Simulation summary

Formula	Case	Functional	Remark	Average static electronic dipole polarizability [Å³]
gaseous VCl3(OSiMe3)	name: trichloro(trimethylsiloxo)vanadium	ωB97M-V without VV10//ωB97X-D3(BJ)	not checked against measurements	21.6
gaseous Co(tBu-dad)2	name: bis(1,4-di-tert-butyl-1,4-diazabutadiene)cobalt	ωB97M-V without VV10//ωB97X-D3(BJ)	not checked against measurements; spin-contaminated	46.0